When Sn<sub>2</sub>Ge<sub>4</sub>Te<sub>3</sub>S<sub>3</sub> [Pm] is calculated with r²SCAN (remark: doubtful: it includes the strain energy of another functional's geometry), the energy of mixing ΔE<sub>mix</sub> (reference states: SnGe<sub>2</sub>Te<sub>3</sub> and SnGe<sub>2</sub>S<sub>3</sub>, both in space group P21/m) is 18.53 meV atom⁻¹.